1. Ag₃Ti₂ in No. 129: GGA-PBEsol elastic constant C13 106.8 GPa, elastic constant C33 192.1 GPa, elastic constant C44 80.62 GPa, largest spin moment on one atom 0.419 μB, Poisson's ratio (Hill average) 0.352
2. ordered Li₂SiSe₀.₅S₂.₅ in No. 8: LDA volume 19.2 Å³ per atom
3. S₇SeSn₃Ta in No. 156, Nb replacing Ta, substitution level 1/4: optB88-vdW density of states within about 0.4 eV of the Fermi level 0.205 states/eV per atom
4. Ag₂CuSe₄Sn in No. 121, (100) facet, 14.2 Å slab: BEEF-vdW work function 5.22 eV
5. Al₂Mg₃Se₆ in No. 146, neutral Se vacancy (site 1 of 4), 33-atom supercell: HSE computed widest gap near the Fermi level 2.851 eV, computed gap between filled and empty levels 2.851 eV
6. Mg₆OSSi₂ in No. 12: HSE (remark: doubtful: it includes the strain energy of another functional's geometry) energy of formation -0.73 eV per atom
7. InO₃Sc in No. 148, Cl replacing O, with 8.33% chlorine: r²SCAN computed widest gap near the Fermi level 2.776 eV, computed gap between filled and empty levels 0.000 eV
8. S₂Se₄Sn₂Ti in No. 164: HSE06+D3(BJ) computed widest gap near the Fermi level 0.609 eV, computed gap between filled and empty levels 0.609 eV
9. Bi₂Ca₄O in No. 139: r²SCAN hole mass (harmonic mean over directions) 0.230 m_e
10. F₂O₆P₂Ti in No. 164, sheet, 3 monolayers: HSE06+D3 cleavage energy 0.20 J/m²
11. ordered Mg₀.₅Cd₀.₅S₀.₅Se₀.₅ in No. 6, (010) facet, 6.2 Å slab: HSE12 (remark: doubtful: it includes the strain energy of another functional's geometry) surface energy 0.48 J/m²
12. La2PtZn3Ga4 in P-4m2, neutral Zn interstitial, 30-atom cell, from the pure elements: HSE (remark: doubtful: it includes the strain energy of another functional's geometry) defect formation energy 1.73 eV
13. MgCdS2 in P-4m2, (100) surface, 10.2 Å film: HSE mean distance to the nearest neighbour 2.444 Å, distance between the film's outermost nuclei 8.466 Å, shortest distance between two atoms 2.369 Å
14. tetragonal Ba₂MgO₇Si₂: DD-RSH-CAM computed band gap 8.42 eV [experimental value: Ba2MgO7Si2 (phase not stated): band gap 7.44 eV (approximate, host of Eu-doped phosphor, photoluminescence excitation)]
15. Bi₂CuO₄ in No. 139, (100) facet, 3.9 Å slab: r²SCAN+SOC (remark: doubtful: it includes the strain energy of another functional's geometry) surface energy 0.65 J/m²
16. MgCd2Te3 in Cc, (010) surface, 20.6 Å film: r²SCAN computed smallest direct gap 1.983 eV